[LAK on r²SCAN geometries] a-InGaZnO₄ at a low density of 4.75 g/cm³, O atom (bonded to 2 Ga and 1 Zn; to 1 In, 2 Ga and 1 Zn without the defect; 2.67 Å from the defect) at interstitial H (charge -1; as a hydroxyl; nearest metals Zn at 2.6 Å, In at 2.7 Å, Ga at 2.7 Å, Zn at 2.8 Å and Ga at 2.9 Å) (remark: such values missed their lab check; a learned potential made the glass; metals trap two of the electrons, and in HSE06 such forms are almost never as stable as charge +1; includes a lasting rearrangement of the glass): quadrupole coupling C_Q of ¹⁷O = 3.26 MHz